Simulation summary

| compound | system | functional | remark | result |
|---|---|---|---|---|
| near-interface O vacancy in SiO₂/Si(001) | 1.3 Å into the amorphous SiO2 from interface 1, total charge +1, reaction: Si-H-Si → Si-Si + H on a nearby anion | HISS + transition-state theory with a kT/h prefactor | one path at one site in one model; not checked against measurements | log10(kf/s⁻¹) with zero-point energy correction at 125 °C -17.9; log10(kf/s⁻¹) with zero-point energy correction at 400 °C -5.1 |
| C dangling bond (backed by three Si, a C adatom over a second-layer C) near the interface of nitrided SiO2 on the polar faces of 4H-SiC | 0.5 Å into the amorphous SiO2 from interface 1, the Si face, (0001), of 4H-SiC against nitrided SiO2, total charge 0, reaction: C• + H2 → C-H + H | HISS + transition-state theory with a kT/h prefactor | one path at one site in one model; the same calculation in HSE06 missed its lab check | log10(kf/s⁻¹) with zero-point energy correction at 125 °C 8.7; log10(kf/s⁻¹) with zero-point energy correction at 400 °C 10.6; common logarithm of the zero-point-corrected back-reaction rate in s⁻¹ at 125 °C 6.9; common logarithm of the zero-point-corrected back-reaction rate in s⁻¹ at 400 °C 9.6 |
| As dangling bond backed by one As atom, one Ga atom and one In atom near the Al₂O₃ interface with the As-terminated (001) face of In₀.₅Ga₀.₅As | 1.4 Å into the In0.5Ga0.5As from interface 2, the lower As-terminated (001) face of In0.5Ga0.5As against Al2O3, total charge 0, reaction: As• + NH3 → As-NH2 + H | LC-ωPBE + transition-state theory with a kT/h prefactor | one path at one site in one model; the bonds that change differ from those named; the released atom ends up bonded, not free; not checked against measurements | log10(kf/s⁻¹) with zero-point energy correction at 125 °C 3.1; log10(kf/s⁻¹) with zero-point energy correction at 400 °C 7.3 |
| Si₄O₅N₂/Si(001) | Si dangling bond (backed by three Si, a model of the Pb1 centre) near the interface, 1.0 Å into the Si from interface 2, total charge 0, reaction: Si-H + HF → Si-F + H2 | HISS + transition-state theory with a kT/h prefactor | one path at one site in one model; not checked against measurements | log10(kf/s⁻¹) with zero-point energy correction at 125 °C -5.2; log10(kf/s⁻¹) with zero-point energy correction at 400 °C 2.4; common logarithm of the zero-point-corrected back-reaction rate in s⁻¹ at 125 °C -11.6; common logarithm of the zero-point-corrected back-reaction rate in s⁻¹ at 400 °C -1.3 |
| dangling bond on an N atom bonded to two Si, near the Si₂N₂O–Si(001) interface | 0.9 Å into the amorphous Si2N2O from interface 1, total charge 0, reaction: N-H → bare N + H in a nearby bond | r²SCAN + transition-state theory with a kT/h prefactor | one path at one site in one model; the bonds that change differ from those named; not checked against measurements | log10(kf/s⁻¹) with zero-point energy correction at 125 °C -16.1; log10(kf/s⁻¹) with zero-point energy correction at 400 °C -4.0; common logarithm of the zero-point-corrected back-reaction rate in s⁻¹ at 125 °C -10.3; common logarithm of the zero-point-corrected back-reaction rate in s⁻¹ at 400 °C -0.6 |
| oxygen vacancy near the a-HfO₂/a-In₂O₃ interface | 2.4 Å into the amorphous In2O3 from interface 1, total charge +1, reaction: H in the O vacancy → the vacancy + H on a nearby anion | r²SCAN + transition-state theory with a kT/h prefactor | one path at one site in one model; not checked against measurements | log10(kf/s⁻¹) with zero-point energy correction at 125 °C -4.1; log10(kf/s⁻¹) with zero-point energy correction at 400 °C 3.1 |
| As_2O≡Ga• centre near the interface of Al₂O₃ on Ga-terminated GaAs(001) | 0.5 Å into the GaAs from interface 2, the lower cation-terminated (001) face of GaAs against Al2O3, total charge 0, reaction: Ga-H → bare Ga + H in a nearby bond | RPBE + transition-state theory with a kT/h prefactor | one path at one site in one model; not checked against measurements | log10(kf/s⁻¹) with zero-point energy correction at 125 °C -14.1; log10(kf/s⁻¹) with zero-point energy correction at 400 °C -2.9; common logarithm of the zero-point-corrected back-reaction rate in s⁻¹ at 125 °C 11.0; common logarithm of the zero-point-corrected back-reaction rate in s⁻¹ at 400 °C 12.0 |
| unsaturated Si bond (backing atoms Ge, Ge, Si) in the vicinity of the boundary between HfO₂/SiO₂ and Si₀.₇₅Ge₀.₂₅(001) constrained to the Si in-plane lattice parameter | 0.6 Å into the Si0.75Ge0.25 from interface 4, the lower (001) face of Si0.75Ge0.25 against SiO2, total charge 0, reaction: Si• + NH3 → Si-NH2 + H | RPBE + transition-state theory with a kT/h prefactor | one path at one site in one model; the bonds that change differ from those named; the released atom ends up bonded, not free; not checked against measurements | log10(kf/s⁻¹) with zero-point energy correction at 125 °C 0.2; log10(kf/s⁻¹) with zero-point energy correction at 400 °C 5.6; common logarithm of the zero-point-corrected back-reaction rate in s⁻¹ at 125 °C 8.4; common logarithm of the zero-point-corrected back-reaction rate in s⁻¹ at 400 °C 10.5 |
| regular O atom near the interface of amorphous Al2O3 on ZnO(11-20) | 2.1 Å into the amorphous Al2O3 from interface 1, total charge +1, reaction: O-H → H on another O, sought towards the channel's middle | r²SCAN + transition-state theory with a kT/h prefactor | one path at one site in one model; the bonds that change differ from those named; not checked against measurements | log10(kf/s⁻¹) with zero-point energy correction at 125 °C -5.4; log10(kf/s⁻¹) with zero-point energy correction at 400 °C 2.3; common logarithm of the zero-point-corrected back-reaction rate in s⁻¹ at 125 °C -5.8; common logarithm of the zero-point-corrected back-reaction rate in s⁻¹ at 400 °C 2.1 |
| a regular Hf-O bond near the interface of monoclinic HfO2(001) on amorphous SiO2 | 0.3 Å into the monoclinic HfO2 from interface 1, total charge 0, reaction: Hf-O + H2 → Hf-H + H-O | HISS + transition-state theory with a kT/h prefactor | one path at one site in one model; not checked against measurements | log10(kf/s⁻¹) with zero-point energy correction at 125 °C -10.3; log10(kf/s⁻¹) with zero-point energy correction at 400 °C -0.6; common logarithm of the zero-point-corrected back-reaction rate in s⁻¹ at 125 °C 6.1; common logarithm of the zero-point-corrected back-reaction rate in s⁻¹ at 400 °C 9.1 |
| oxygen vacancy near the a-La₂O₃/a-SiO₂ interface | 3.1 Å into the amorphous La2O3 from interface 1, total charge +1, reaction: H in the O vacancy → the vacancy + H on a nearby anion | r²SCAN + transition-state theory with a kT/h prefactor | one path at one site in one model; a lower spin state wasn't relaxed; not checked against measurements | log10(kf/s⁻¹) with zero-point energy correction at 125 °C -20.2; log10(kf/s⁻¹) with zero-point energy correction at 400 °C -6.5 |
| SiO₂ on Si₀.₅Ge₀.₅(001) coherently strained to Si | Si dangling bond (backed by two Si and one Ge, a model of the Pb1 centre) near the interface, 1.0 Å into the Si0.5Ge0.5 from interface 1, total charge +1, reaction: Si-H + H in a bond of the channel → bare Si + H2 | r²SCAN + transition-state theory with a kT/h prefactor | one path at one site in one model; the reactants have a lower arrangement; the same calculation in HSE06 missed its lab check | log10(kf/s⁻¹) with zero-point energy correction at 125 °C 5.2; log10(kf/s⁻¹) with zero-point energy correction at 400 °C 8.6 |